First-principles data

DFT-PBEsol predicts that the (100) surface of tungsten monophosphide (I41md) (6.4 Å slab) has a surface energy γ of 2.53 J/m².
r2SCAN+SOC gives the (11-20) surface of TaNbN2 (P-6m2) (7.4 Å film) (remark: doubtful: it includes the strain energy of another functional's geometry) a surface energy γ of 2.80 J/m².
DFT-PBE gives the (11-20) surface of InNi4Sb (P-6m2) (8.4 Å slab) (remark: doubtful: it includes the strain energy of another functional's geometry) a surface energy γ of 0.85 J/m².
DFT-r2SCAN gives the (110) surface of Sc2CN (P4/mmm) (6.9 Å slab) a surface energy γ of 1.36 J/m².
DFT-PBEsol gives the (100) surface of Cd3SeTe2 (I-4m2) (9.0 Å slab) a surface energy γ of 0.28 J/m².
PET-OMat-S (machine-learned potential) gives the (010) surface of VNbS4 (Cmmm) (16.6 Å film) a surface energy γ of 0.15 J/m².
MACE-MPA-0 (machine-learned potential) gives the (001) surface of β-gallium sesquioxide (C2/m) (11.2 Å slab) a surface energy γ of 0.92 J/m².
DFT-PBEsol gives the (010) surface of BiInAg (Imm2) (4.2 Å slab) a surface energy γ of 0.51 J/m².
DFT-r2SCAN predicts that the (010) surface of Ga3PAs2 (Imm2) (17.8 Å slab) has a surface energy γ of 0.72 J/m².
DFT (LDA) gives the (100) surface of AlVO4 (I-4m2) (5.5 Å film) (remark: doubtful: it includes the strain energy of another functional's geometry) a surface energy γ of 0.94 J/m².
PET-OMat-S (machine-learned potential) gives the (010) surface of PtNiGe2 (Pmc21) (17.8 Å film) a surface energy γ of 1.44 J/m².
MACE-MPA-0 (machine-learned potential) gives the (11-20) surface of Al2Ga2PAs3 (R3m) (7.9 Å slab) a surface energy γ of 0.63 J/m².
DFT-r2SCAN gives the (10-10) surface of ZrSiC2 (P63mc) (8.5 Å slab) a surface energy γ of 1.31 J/m².
DFT-PBE predicts that the (001) surface of rutile tungsten(IV) oxide (P42/mnm) (5.3 Å slab) (remark: doubtful: it includes the strain energy of another functional's geometry) has a surface energy γ of 1.22 J/m².
PBE+rVV10L predicts that the (11-20) surface of CuCo (R-3m) (3.7 Å slab) (remark: doubtful: it includes the strain energy of another functional's geometry) has a surface energy γ of 2.26 J/m².
DFT-PBE gives the (11-20) surface of calcium subnitride (R-3m) (3.6 Å slab) a surface energy γ of 0.60 J/m².
PET-MAD-S 1.6 (machine-learned potential) predicts that the (10-10) surface of AlCd (R-3m) (5.1 Å slab) has a surface energy γ of 0.50 J/m².
DFT-PBEsol predicts that the (11-20) surface of ordered SnSe0.5Te0.5 (R-3m) (6.5 Å slab) has a surface energy γ of 0.51 J/m².
PET-MAD-S 1.6 (machine-learned potential) predicts that the (100) surface of HfZrSiGe (Pmn21) (3.8 Å film) has a surface energy γ of 1.75 J/m².
DFT-PBEsol gives the (110) surface of TiVGe4 (F222) (8.5 Å film) a surface energy γ of 1.81 J/m².
WC gives the (010) surface of VTaH (Cm) (6.4 Å slab) (remark: doubtful: it includes the strain energy of another functional's geometry) a surface energy γ of 3.07 J/m².
RPBE predicts that the (11-20) surface of ordered ZnS0.6Se0.4 (R3m) (7.9 Å slab) (remark: doubtful: it includes the strain energy of another functional's geometry) has a surface energy γ of 0.28 J/m².
DFT (LDA) predicts that the (010) surface of TiGeSi (Fdd2) (10.8 Å slab) (remark: doubtful: it includes the strain energy of another functional's geometry) has a surface energy γ of 2.07 J/m².
SevenNet-l3i5 (machine-learned potential) gives the (101) surface of RhPb2 (I4/mcm) (6.7 Å film) a surface energy γ of 0.50 J/m².
DFT-PBEsol predicts that the (100) surface of PtNiGe (Pmmn) (5.6 Å film) has a surface energy γ of 1.46 J/m².
PET-OMat-S (machine-learned potential) gives the (11-20) surface of tantalum monophosphide (P-6m2) (11.5 Å slab) a surface energy γ of 2.35 J/m².
DFT-PBEsol gives the (100) surface of epsilon-SnCu3 (Pmmn) (4.3 Å slab) a surface energy γ of 1.09 J/m².
DFT-PBE gives the (111) surface of antifluorite Li2Se (Fm-3m) (17.2 Å film) (remark: doubtful: it includes the strain energy of another functional's geometry) a surface energy γ of 0.28 J/m².
DFT-PBE gives the (100) surface of La4N2S3 (Pnnm) (10.2 Å film) (remark: doubtful: the cells may differ in a second way, such as a distortion that only some of them made, so their differences needn't come from the stated change) a surface energy γ of 0.86 J/m².
SCAN predicts that the (11-20) surface of PtK2Si2 (P-3m1) (5.7 Å slab) (remark: doubtful: it includes the strain energy of another functional's geometry) has a surface energy γ of 0.21 J/m².
SevenNet-0 (machine-learned potential) gives the (001) surface of HfY2O5 (Cmcm) (16.3 Å slab) a surface energy γ of 1.18 J/m².
SevenNet-0 (machine-learned potential) predicts that the (11-20) surface of ordered Ga0.5Al0.5N (P3m1) (9.5 Å slab) has a surface energy γ of 1.91 J/m².